| Formula | Space group | System | Functional | Remark | Surface energy γ [J m-2] |
|---|---|---|---|---|---|
| CdSe (cadmium selenide) | P6₃mc | (101̄0) surface | r²SCAN+rVV10 | - | 0.67 |
| Co₉Si₄B₂ | I4̄2m | (001) surface | DFT-r2SCAN | - | 2.14 |
| AgZn₃GaS₅ (silver zinc gallium sulfide) | P1 | (010) surface | DFT-r2SCAN | - | 0.42 |
| Cu5Si2 | C2/m | (112) surface | DFT-r2SCAN | - | 0.91 |
| ScNbNi2Sn2 | R3m | (10-14) surface, no spin | r²SCAN+rVV10 | may be polar | 2.14 |
| Rh3BiH | Pm-3m | (111) surface | DFT-r2SCAN | - | 1.07 |
| Ca2PbO4 | Pbam | (011) surface | DFT-r2SCAN | - | 1.24 |
| intermetallic BaPdBi | Pnma | (101) surface | DFT-r2SCAN | - | 0.38 |